DFT results

Ge2Si7C in R3m, (11-20) surface, 5.6 Å film by r²SCAN => theoretical E_gap 0.00 eV
Y3AlN4 in Pm-3m by PBEsol => theoretical E_gap 0.00 eV